First-principles data

[DFT-r2SCAN] amorphous Sn66Zn34 oxide (remark: a learned potential made the glass): static dielectric constant ε0 = 14.705
[r2SCAN+rVV10] silver-silicon-antimony-tellurium glass (5 at.% Ag, 23 at.% Si, 21 at.% Sb and 51 at.% Te) (remark: a learned potential made the glass): harmonic specific heat at 100 K = 0.175 J/g·K, harmonic specific heat at 150 K = 0.202 J/g·K, harmonic specific heat at 200 K = 0.216 J/g·K, harmonic specific heat at 250 K = 0.224 J/g·K, harmonic specific heat at 300 K = 0.230 J/g·K, harmonic specific heat at 400 K = 0.235 J/g·K
[r2SCAN+rVV10] Si27.9B11.1Zr2O24.2N34.8 glass (remark: a learned potential made the glass): high-frequency dielectric constant = 3.42, static dielectric constant ε0 = 7.02
[DFT-HSE06] Si30.3La6.2O50.8N12.7 glass (remark: a learned potential made the glass): computed bandgap energy with band tails included = 4.580 eV